* NiCo$_{2}$RuSi$_{8}$ (space group R3m, rhombohedral), at 5 GPa: PET-OMAD-S (machine-learned potential) volume 13 Å³/atom
* Ga$_{3}$NSb$_{2}$ (space group I-4m2, tetragonal): PBE volume 23 Å³/atom
* ZrSi$_{5}$N$_{8}$ (space group R-3m, rhombohedral): PBE volume 9 Å³/atom
* MgSbF$_{5}$ (space group P2$_{1}$/c, monoclinic), +1.6% biaxial strain in the (010) plane: PET-MAD-S 1.6 (machine-learned potential) volume 14 Å³/atom
* ZrHfSe$_{2}$Te$_{2}$ (space group P2/m, monoclinic): MACE-MPA-0 (machine-learned potential) (remark: doubtful: it relaxed to a cell whose proportions differ from the given one's by over 8%) volume 33 Å³/atom
* Au2PdInSn4 (space group Pmn21), at 0.5 GPa: PBEsol volume 23 Å³/atom
* TiBaSe$_{3}$ (space group Amm2, orthorhombic): WC volume 25 Å³/atom
* Rh$_{6}$WTa (space group P4/mmm, tetragonal): r²SCAN volume 14 Å³/atom
* ZnSnO3 (space group C2/m), at 1.5 GPa: PBE volume 13 Å³/atom
* TaSF$_{2}$ (space group P4/mmm, tetragonal): PBEsol volume 19 Å³/atom
* AlGaNP (space group R3m, rhombohedral), at 10 GPa: PET-OMat-S (machine-learned potential) volume 14 Å³/atom
* TaInAs$_{2}$Cl$_{2}$ (space group Pm, monoclinic), +0.8% biaxial strain in the (001) plane: PBE+D3(BJ) volume 26 Å³/atom